DFT results

YScCo2Ge2 (space group P-3m1) by r²SCAN => average volume per atom 17 Å³/atom